Q: What does r2SCAN give for intermetallic TiPdZn (Ama2)?
A: The EFG tensor eigenvalue V$_{zz}$ for Ti is 1.20 ×10²¹ V/m², the asymmetry parameter η of the Ti EFG tensor is 0.31, the Ti NQCC (absolute value) is 7.18 MHz, the highest zero-field quadrupole resonance frequency of the Ti nuclei is 1.52 MHz, the EFG tensor eigenvalue V$_{zz}$ for Pd is 2.39 ×10²¹ V/m² and the asymmetry parameter η of the Pd EFG tensor is 0.13.

Q: What does r2SCAN+rVV10 give for the thallium holmium sulfide TlHoS$_2$ (R-3m)?
A: The EFG tensor eigenvalue V$_{zz}$ for Tl is -7.87 ×10²¹ V/m², the asymmetry parameter η of the Tl EFG tensor is 0.00, the EFG tensor eigenvalue V$_{zz}$ for S is 1.14 ×10²¹ V/m², the asymmetry parameter η of the S EFG tensor is 0.00, the S NQCC (absolute value) is 1.91 MHz and the highest zero-field quadrupole resonance frequency of the S nuclei is 0.957 MHz.

Q: What does r2SCAN give for intermetallic CrNiRu (P2$_1$/m)?
A: The EFG tensor eigenvalue V$_{zz}$ for Cr is 0.76 ×10²¹ V/m², the asymmetry parameter η of the Cr EFG tensor is 0.02, the Cr NQCC (absolute value) is 2.74 MHz, the highest zero-field quadrupole resonance frequency of the Cr nuclei is 1.37 MHz, the EFG tensor eigenvalue V$_{zz}$ for Ni is -1.64 ×10²¹ V/m² and the asymmetry parameter η of the Ni EFG tensor is 0.18.

Q: What does r2SCAN give for Sr2In12Ga (P4/nbm)?
A: The EFG tensor eigenvalue V$_{zz}$ for Sr is 0.81 ×10²¹ V/m², the asymmetry parameter η of the Sr EFG tensor is 0.01, the Sr NQCC (absolute value) is 5.97 MHz, the highest zero-field quadrupole resonance frequency of the Sr nuclei is 0.996 MHz, the EFG tensor eigenvalue V$_{zz}$ for Ga is -1.26 ×10²¹ V/m² and the asymmetry parameter η of the Ga EFG tensor is 0.00.

Q: What does r2SCAN+rVV10 give for F1 Fr1 I2 (P4/mmm)?
A: The EFG tensor eigenvalue V$_{zz}$ for Fr is 13.9 ×10²¹ V/m², the asymmetry parameter η of the Fr EFG tensor is 0.00, the EFG tensor eigenvalue V$_{zz}$ for I is 129 ×10²¹ V/m², the asymmetry parameter η of the I EFG tensor is 0.00, the I NQCC (absolute value) is 2153 MHz and the highest zero-field quadrupole resonance frequency of the I nuclei is 646 MHz.

Task: estimate the r2SCAN result for Ti5Ga2Sn (I4/mcm).
Answer: EFG tensor eigenvalue V$_{zz}$ for Ga -3.40 ×10²¹ V/m², asymmetry parameter η of the Ga EFG tensor 0.92, Ga NQCC (absolute value) 14.1 MHz, highest zero-field quadrupole resonance frequency of the Ga nuclei 7.97 MHz, EFG tensor eigenvalue V$_{zz}$ for Sn 2.82 ×10²¹ V/m² and asymmetry parameter η of the Sn EFG tensor 0.00

Task: estimate the r2SCAN result for intermetallic La$_2$Cu$_2$Ga (Immm).
Answer: EFG tensor eigenvalue V$_{zz}$ for La 7.75 ×10²¹ V/m², asymmetry parameter η of the La EFG tensor 0.26, La NQCC (absolute value) 38.6 MHz, highest zero-field quadrupole resonance frequency of the La nuclei 8.21 MHz, EFG tensor eigenvalue V$_{zz}$ for Cu 5.08 ×10²¹ V/m² and asymmetry parameter η of the Cu EFG tensor 0.07

Q: What does r2SCAN give for YAsO4 (P21/c)?
A: The EFG tensor eigenvalue V$_{zz}$ for Y is 7.86 ×10²¹ V/m², the asymmetry parameter η of the Y EFG tensor is 0.27, the EFG tensor eigenvalue V$_{zz}$ for As is -3.84 ×10²¹ V/m², the asymmetry parameter η of the As EFG tensor is 0.88, the As NQCC (absolute value) is 28.9 MHz and the highest zero-field quadrupole resonance frequency of the As nuclei is 16.2 MHz.

Task: estimate the r2SCAN result for intermetallic ZrTa$_5$Mo$_6$ (Immm).
Answer: EFG tensor eigenvalue V$_{zz}$ for Zr -1.15 ×10²¹ V/m², asymmetry parameter η of the Zr EFG tensor 0.10, Zr NQCC (absolute value) 4.92 MHz and highest zero-field quadrupole resonance frequency of the Zr nuclei 1.47 MHz

Task: estimate the r2SCAN result for intermetallic Ba$_3$CuIn$_2$ (C2/c).
Answer: EFG tensor eigenvalue V$_{zz}$ for Cu -5.84 ×10²¹ V/m², asymmetry parameter η of the Cu EFG tensor 0.23, Cu NQCC (absolute value) 31.1 MHz, highest zero-field quadrupole resonance frequency of the Cu nuclei 15.7 MHz, EFG tensor eigenvalue V$_{zz}$ for In -6.69 ×10²¹ V/m² and asymmetry parameter η of the In EFG tensor 0.96

Task: estimate the r2SCAN+rVV10 result for LaSeF (lanthanum fluoride selenide) (P6$_3$/mmc).
Answer: EFG tensor eigenvalue V$_{zz}$ for Se 2.27 ×10²¹ V/m² and asymmetry parameter η of the Se EFG tensor 0.00

Task: estimate the r2SCAN result for Ge2 Ir1 La1 Rh1 (I-4m2).
Answer: EFG tensor eigenvalue V$_{zz}$ for Ge 5.79 ×10²¹ V/m², asymmetry parameter η of the Ge EFG tensor 0.21, Ge NQCC (absolute value) 27.5 MHz and highest zero-field quadrupole resonance frequency of the Ge nuclei 4.56 MHz